Simulation summary

DFT (LDA) run on AlVO₃ [R3c] finished: density = 4.660 g/cm³, mean distance to the nearest neighbour = 1.869 Å, lattice constant a = 4.853 Å, lattice constant c = 13.20 Å, mean distance from the V site to its 6 nearest neighbours = 1.977 Å
DFT-PBEsol run on ScYAl₄N₆ [Cm] finished: density = 3.777 g/cm³, mean distance to the nearest neighbour = 1.935 Å, lattice constant a = 5.704 Å, lattice constant b = 9.960 Å, lattice constant c = 5.043 Å, β of the conventional cell = 90.10 °
rev-vdW-DF2 run on Cu₂SeBr₂ [Pmmm] finished: density = 4.645 g/cm³, mean distance to the nearest neighbour = 2.371 Å, lattice constant a = 3.708 Å, lattice constant b = 3.762 Å, lattice constant c = 9.376 Å, mean distance from the Se site to its 4 nearest neighbours = 2.396 Å
DFT-PBE run on KMoAl2F6 [Fm-3m] finished: density = 2.671 g/cm³, mean distance to the nearest neighbour = 2.333 Å, lattice constant a = 9.100 Å, mean distance from the Al site to its 12 nearest neighbours = 3.225 Å
DFT-PBE run on PtPdSi₂ [P4/mmm] finished: density = 10.23 g/cm³, mean distance to the nearest neighbour = 2.657 Å, lattice constant a = 3.092 Å, lattice constant c = 6.071 Å, mean distance from the Si site to its 12 nearest neighbours = 2.796 Å
DFT-r2SCAN run on ThP₂C [R-3m] finished: density = 7.482 g/cm³, mean distance to the nearest neighbour = 2.000 Å, lattice constant a = 8.094 Å, lattice constant c = 10.77 Å, mean distance from the P site to its first shell of neighbours = 1.698 Å
DFT-PBE run on InAl2As3 [Cmc21] finished: density = 4.303 g/cm³, mean distance to the nearest neighbour = 2.510 Å, lattice constant a = 12.43 Å, lattice constant b = 7.179 Å, lattice constant c = 6.809 Å, mean distance from the As site to its first shell of neighbours = 2.483 Å
DFT-PBE run on ordered SrZr₀.₅Ti₀.₅O₃ [I4/m] finished: density = 5.161 g/cm³, mean distance to the nearest neighbour = 2.125 Å, lattice constant a = 5.688 Å, lattice constant c = 8.162 Å, mean distance from the Zr site to its 6 nearest neighbours = 2.098 Å
DFT-PBE run on Y₂Sc₂InN₅ [I4/mmm] finished: density = 5.683 g/cm³, mean distance to the nearest neighbour = 2.285 Å, lattice constant a = 3.360 Å, lattice constant c = 23.43 Å, mean distance from the In site to its 2 nearest neighbours = 2.278 Å
DFT-PBEsol run on SnH₂ [I4/mmm] finished: density = 5.511 g/cm³, mean distance to the nearest neighbour = 2.279 Å, lattice constant a = 3.666 Å, lattice constant c = 5.414 Å, mean distance from the Sn site to its 8 nearest neighbours = 2.279 Å
DFT-r2SCAN run on TaW2N3 [I4/mmm] finished: density = 15.19 g/cm³, mean distance to the nearest neighbour = 2.129 Å, lattice constant a = 2.918 Å, lattice constant c = 15.16 Å, mean distance from the W site to its 6 nearest neighbours = 2.203 Å
DFT-PBE run on ZrTiGe2 [P4/mmm] finished: density = 6.147 g/cm³, mean distance to the nearest neighbour = 2.676 Å, lattice constant a = 3.788 Å, lattice constant c = 5.352 Å, shortest distance from Ti to another atom = 2.676 Å
DFT-PBE run on ordered Na₀.₅Li₀.₅LaSe₂ [P4/mmm] finished: density = 4.708 g/cm³, mean distance to the nearest neighbour = 2.930 Å, lattice constant a = 6.126 Å, lattice constant c = 5.860 Å, mean distance from the La site to its 6 nearest neighbours = 3.019 Å
rev-vdW-DF2 run on Ge₂Ga₂Te₅ [P-3m1] finished: density = 6.271 g/cm³, mean distance to the nearest neighbour = 2.841 Å, lattice constant a = 4.121 Å, lattice constant c = 16.61 Å, mean distance from the Ga site to its 6 nearest neighbours = 2.919 Å
DFT-PBE run on NbMoCN [R3m] finished: density = 8.231 g/cm³, mean distance to the nearest neighbour = 2.143 Å, lattice constant a = 3.131 Å, lattice constant c = 15.31 Å, mean distance from the Nb site to its 6 nearest neighbours = 2.200 Å
PBE+D3(BJ) run on HfPtSe₄ [P2/m] finished: density = 8.522 g/cm³, mean distance to the nearest neighbour = 2.574 Å, lattice constant a = 5.893 Å, lattice constant b = 3.739 Å, lattice constant c = 6.101 Å, β of the conventional cell = 92.21 °
rev-vdW-DF2 run on ScB₃N₄ [P-6m2] finished: density = 2.556 g/cm³, mean distance to the nearest neighbour = 1.657 Å, lattice constant a = 2.870 Å, lattice constant c = 12.15 Å, mean distance from the Sc site to its 3 nearest neighbours = 1.657 Å
DFT-PBE run on ordered Cd₀.₅Zn₀.₅Te [P3m1] finished: density = 5.475 g/cm³, mean distance to the nearest neighbour = 2.729 Å, lattice constant a = 4.510 Å, lattice constant c = 7.457 Å, mean distance from the Te site to its 4 nearest neighbours = 2.775 Å
DFT-PBEsol run on CsRbZrF₆ [P3m1] finished: density = 4.249 g/cm³, mean distance to the nearest neighbour = 2.227 Å, lattice constant a = 6.245 Å, lattice constant c = 4.901 Å, mean distance from the Zr site to its 6 nearest neighbours = 2.013 Å
DFT-PBEsol run on Sr₂WReO₆ [Fm-3m] finished: density = 8.631 g/cm³, mean distance to the nearest neighbour = 2.128 Å, lattice constant a = 7.902 Å, mean distance from the W site to its 6 nearest neighbours = 1.957 Å
DFT-PBEsol run on TiCrN2 [R-3m] finished: density = 5.994 g/cm³, mean distance to the nearest neighbour = 2.060 Å
DFT-PBEsol run on Ti₃VO₈ [P6₃mc] finished: density = 4.090 g/cm³, mean distance to the nearest neighbour = 1.923 Å, lattice constant a = 5.871 Å, lattice constant c = 8.772 Å, shortest distance from V to another atom = 1.900 Å
DFT-PBE run on CoPdGeSi [Pmm2] finished: density = 8.060 g/cm³, mean distance to the nearest neighbour = 2.398 Å, lattice constant a = 3.256 Å, lattice constant b = 3.303 Å, lattice constant c = 5.097 Å, mean distance from the Pd site to its 10 nearest neighbours = 2.677 Å
DFT-PBEsol run on MgHfO₃ [C2/m] finished: density = 6.747 g/cm³, mean distance to the nearest neighbour = 1.961 Å, lattice constant a = 12.91 Å, lattice constant b = 3.214 Å, lattice constant c = 6.168 Å, β of the conventional cell = 105.3 °